First-principles data

We ran DFT (r2SCAN) on Re2La5O12 in No. 12 and found that its field gradient Vzz (Re) is 27.8 ×10²¹ V/m², its field gradient's asymmetry (Re) is 0.55, its quadrupole coupling size (Re) is 1303 MHz and its highest NQR line (Re) is 371 MHz. When HfCu2Li2Te4 in No. 12 is calculated with r2SCAN+rVV10, the absorption of a small sphere in water (400 to 700 nm) is 12 μm²/μm³ and the absorption of a small sphere in water (700 to 1350 nm) is 2.1 μm²/μm³.